Simulation summary

α-cristobalite SiO₂(101) surface with 4.9 single silanol groups/nm², reaction O-SiH2(SiH3)* + NH3 → O-SiH2(NH2)* + SiH4 (co-reactant's ligand exchange; following O-H* + Si3H8 → O-SiH2(SiH3)* + SiH4; the grafted Si is bonded to one O of the surface), cell area 1.63 nm² by HSE06-D3(BJ)//r²SCAN+rVV10 -> E_LUMO − E_vac of the slab after reaction, with any gaseous byproduct removed -1.42 eV